First-principles data

When Sc at the Y position in YGaAl₆N₈ (P-42m, tetragonal) (on 1 of 4 sublattice sites) is calculated with PET-OMat-S (machine-learned potential), the substitution energy is -1.08 eV.

When CaRuNiSi2 (I-4m2) is calculated with BLYP (remark: doubtful: it includes the strain energy of another functional's geometry), the formation energy is -0.62 eV atom⁻¹.